Simulation summary

AuAg4Ga [Amm2, #38], neutral V(Au) center, 36-atom cell, from the pure elements by DFT (PBEsol) → defect formation energy 1.1 eV